First-principles data

Q: What does r²SCAN+U give for CoVSiO₅ (space group Cc, no. 9)?
A: The energy of the lowest non-ferromagnetic order relative to the ferromagnetic state is -4 meV per magnetic atom.

Q: What does r2SCAN meta-GGA give for Ce₂In₄GaBi (space group I4/mmm, no. 139)?
A: The energy of the lowest non-ferromagnetic order relative to the ferromagnetic state is -1 meV per magnetic atom.

Task: estimate the r²SCAN+rVV10 result for FeV2Se4 (space group I41md).
Answer: energy of the lowest non-ferromagnetic order relative to the ferromagnetic state -82 meV per magnetic atom

Task: estimate the r2SCAN meta-GGA result for Ca₄NiPt₄Ag (space group Pmmm, no. 47).
Answer: energy of the lowest non-ferromagnetic order relative to the ferromagnetic state 4 meV per magnetic atom

Task: estimate the r²SCAN+U+rVV10 result for Rb₂NiFeCl₆ (space group P4/mmm, no. 123).
Answer: energy of the lowest non-ferromagnetic order relative to the ferromagnetic state -99.8 meV per magnetic atom

Q: What does r2SCAN meta-GGA give for Na₆Mn₅Te₈ (space group C2, no. 5) (remark: the magnetic order is undecided)?
A: The energy of the lowest non-ferromagnetic order relative to the ferromagnetic state is -211 meV per magnetic atom.

Task: estimate the r2SCAN meta-GGA result for Ag₅Fe₃Al₂S₁₀ (space group Pm, no. 6).
Answer: energy of the lowest non-ferromagnetic order relative to the ferromagnetic state -407 meV per magnetic atom

Task: estimate the r2SCAN meta-GGA result for LiTi₂V₂O₆ (space group C2/m, no. 12).
Answer: energy of the lowest non-ferromagnetic order relative to the ferromagnetic state -224 meV per magnetic atom

Q: What does r²SCAN+U give for PbFeGaO₄ (space group C2, no. 5)?
A: The energy of the lowest non-ferromagnetic order relative to the ferromagnetic state is -224 meV per magnetic atom.

Q: What does r²SCAN+rVV10 give for OsO₂F (space group C2, no. 5)?
A: The energy of the lowest non-ferromagnetic order relative to the ferromagnetic state is -65 meV per magnetic atom.

Q: What does r²SCAN+rVV10 give for RbFeTe₂ (space group Cccm, no. 66)?
A: The energy of the lowest non-ferromagnetic order relative to the ferromagnetic state is -356 meV per magnetic atom.

Q: What does r²SCAN+U give for LiRuWO6 (space group P-421m)?
A: The energy of the lowest non-ferromagnetic order relative to the ferromagnetic state is -231 meV per magnetic atom.

Task: estimate the r²SCAN+U result for LiMn₂AsO₆ (space group R3, no. 146).
Answer: energy of the lowest non-ferromagnetic order relative to the ferromagnetic state -1 meV per magnetic atom

Task: estimate the r2SCAN meta-GGA result for CuMnF5 (space group P-1).
Answer: energy of the lowest non-ferromagnetic order relative to the ferromagnetic state -44 meV per magnetic atom

Q: What does r²SCAN+U+rVV10 give for TlNiCl3 (space group Pm-3m)?
A: The energy of the lowest non-ferromagnetic order relative to the ferromagnetic state is -138.7 meV per magnetic atom.

Task: estimate the r2SCAN meta-GGA result for KFe₂F₆ (space group Cmmm, no. 65).
Answer: energy of the lowest non-ferromagnetic order relative to the ferromagnetic state -90 meV per magnetic atom